DFT results

We ran r2SCAN+rVV10 on a vacuum-separated HfO2 (111) slab containing 2 cation layers and constructed from the monoclinic structure (space group P21/c) (4 H2O adsorbed on each surface per 49 Å² cell) (remark: not checked against measurements) and found that its mean bond distance from surface O to its 3 nearest-neighbor cations is 2.10 Å, its mean QTAIM charge of surface O with 3 nearest-neighbour cations is -1.31 e, its mean bond distance from surface O to its 4 nearest-neighbor cations is 2.18 Å, its mean QTAIM charge of surface O with 4 nearest-neighbour cations is -1.34 e, its ⟨dM–OH⟩ for 1-coordinate surface OH is 2.11 Å and its avg. OH Bader charge (at the surface, bound to 1 cation) is -0.69 e.